Calculated properties

Al2PdRu (P4/mmm, No. 123) / DFT (r2SCAN) / hyperbolic spectral bandwidth Δ(ħω) 0.00 eV / average interband dielectric loss factor ε″ over the 800–2500 nm band 12
Bi3Sr4Ba2O2 (I4/mmm, No. 139) / r2SCAN+rVV10 / hyperbolic spectral bandwidth Δ(ħω) 0.00 eV / average interband dielectric loss factor ε″ over the 800–2500 nm band 4.7